Simulation summary

PET-OMAD-S (machine-learned potential) run on Sc3ZnGa2 (space group P4/mmm) finished: B_0 = 81 GPa
PBEsol run on ZnTaF6 (space group P312) finished: B_0 = 44 GPa
rVV10 run on PdSnSeS2 (space group C2/m) finished: B_0 = 31 GPa
r2SCAN run on HfRu2Ge (space group P4/mmm) finished: B_0 = 229 GPa
PET-MAD-S 1.6 (machine-learned potential) run on Be2SrAs2 (space group P-3m1) finished: B_0 = 65 GPa
LDA run on NiSn2 (space group Fm-3m) finished: B_0 = 103 GPa
MACE-MPA-0 (machine-learned potential) run on ordered Hf0.5Ti0.5Li (space group P4mm) finished: B_0 = 39 GPa
PBEsol run on ZrHfTiO (space group Immm) finished: B_0 = 149 GPa
SevenNet-0 (machine-learned potential) run on Sr2CaPt3Si6 (space group C2/m) finished: B_0 = 93 GPa
PBEsol run on YPt4In (space group F-43m) finished: B_0 = 185 GPa
MACE-MPA-0 (machine-learned potential) run on SrYPt2Ga2 (space group P-3m1) finished: B_0 = 69 GPa
PET-OMat-S (machine-learned potential) run on ZrTiV2N2 (space group Pm) finished: B_0 = 194 GPa
SG4 run on Na2Ag2Br3I (space group P4/mmm) finished: B_0 = 31 GPa
SevenNet-l3i5 (machine-learned potential) run on BaSrAgAuO4 (space group P-1) finished: B_0 = 70 GPa
PBEsol run on Pt4NbW3 (space group I4/mmm) finished: B_0 = 307 GPa
LDA+SOC run on FrAsN2 (space group Fd-3m) finished: B_0 = 122 GPa